Formula; Space group; Theory; Result
SrS3O9; P2_1, #4; DFT-r2SCAN; formation energy -1.72 eV/atom
Sc2Zr8O19; P-4m2, #115; r2SCAN shifted to the HSE06 gap; "onset of direct absorption at 1 per μm 5.12 eV; computed onset above band gap 0.99 eV; onset of direct absorption at 10 per μm 5.70 eV; direct absorption at 589 nm 0.00 per μm; efficiency of an ideal solar cell 0.5 μm thick by direct absorption 0.0 %"